| crystal | symmetry | theory | result |
|---|---|---|---|
| Al₃Pt₂PdZr₃ | P-62m, hexagonal | DFT-r2SCAN | electrons per atom (filled shells, Al 3p) 2.4; band centre from the Fermi level (filled shells, Al 3p) -3.15 eV |
| Sc4FeIn3 | P4/mmm | DFT-r2SCAN | electrons per atom (filled shells, Sc 3d) 1.9; band centre from the Fermi level (filled shells, Sc 3d) -1.52 eV; electrons per atom (filled shells, Fe 3d) 6.8; band centre from the Fermi level (filled shells, Fe 3d) -1.85 eV; electrons per atom (filled shells, In 5s) 1.2; band centre from the Fermi level (filled shells, In 5s) -5.95 eV |